When Lu2RbCsSe4 (C2/m) is calculated with GGA-PBE, the lowest optical phonon at the zone centre (negative if imaginary) is 51.57 cm⁻¹.
We ran GGA-PBE on InScYN3 (P3m1) and found that its lowest optical phonon at the zone centre (negative if imaginary) is 98.05 cm⁻¹.
We ran LDA on SnGeSSe (Pmc21) and found that its lowest optical phonon at the zone centre (negative if imaginary) is 41.95 cm⁻¹.
When Al2CuCo (P4/mmm) is calculated with GGA-PBEsol, the lowest optical phonon at the zone centre (negative if imaginary) is 157.2 cm⁻¹.
When CdPbSe2 (R-3m) is calculated with GGA-PBEsol, the lowest optical phonon at the zone centre (negative if imaginary) is 62.31 cm⁻¹.
When Pt2GeSi (P21) is calculated with PET-MAD-S 1.6 (machine-learned potential) (remark: doubtful), the lowest optical phonon at the zone centre (negative if imaginary) is 47.85 cm⁻¹.
When WTaS4 (Pmma) is calculated with PBE+D3(BJ), the lowest optical phonon at the zone centre (negative if imaginary) is 23.22 cm⁻¹.
We ran PET-OMat-S (machine-learned potential) on CdHg2Zn2Te5 (Cm) and found that its lowest optical phonon at the zone centre (negative if imaginary) is 21.01 cm⁻¹.
When In3PSb2 (Imm2) is calculated with GGA-PBEsol, the lowest optical phonon at the zone centre (negative if imaginary) is 34.44 cm⁻¹.
When WHfO4 (P21) is calculated with PET-OMAD-S (machine-learned potential), the lowest optical phonon at the zone centre (negative if imaginary) is 108.4 cm⁻¹.
We ran GGA-PBEsol on Tl3Br2I (P-6m2) and found that its lowest optical phonon at the zone centre (negative if imaginary) is 28.97 cm⁻¹, its mean electronic relative permittivity is 5.630 and its long-wavelength refractive index (mean over directions) is 2.373.
When ZnRu2Ge (P4/mmm) is calculated with SevenNet-l3i5 (machine-learned potential), the lowest optical phonon at the zone centre (negative if imaginary) is 80.17 cm⁻¹.
When W3NbTa (I4mm) is calculated with MACE-MPA-0 (machine-learned potential), the lowest optical phonon at the zone centre (negative if imaginary) is 92.61 cm⁻¹.
When Al3CuAg (P3m1) is calculated with PET-MAD-S 1.6 (machine-learned potential), the lowest optical phonon at the zone centre (negative if imaginary) is 99.07 cm⁻¹.
We ran SevenNet-0 (machine-learned potential) on Ni2GeSi (P21/m) and found that its lowest optical phonon at the zone centre (negative if imaginary) is 90.44 cm⁻¹.
When Pb3S2Se (P-3m1) is calculated with MACE-MPA-0 (machine-learned potential), the lowest optical phonon at the zone centre (negative if imaginary) is 27.20 cm⁻¹.